compound; system; theory; Fe Hirshfeld charge [e]; lowest net charge of one carbonyl ligand from Hirshfeld population analysis [e]; most positive Hirshfeld charge on a single CO ligand [e]; Hirshfeld charge on the NMe3 ligand [e]
gaseous Fe(CO)4(NMe3); name: tetracarbonyl(trimethylamine)iron; ωB97X-D3(BJ); -0.07; -0.07; 0.00; 0.28